Computed values

We ran LDA+U on AuAlTi$_{2}$O$_{6}$ (Pmm2, No. 25) (at 15 gigapascals) and found that its computed smallest direct gap is 0.755 eV.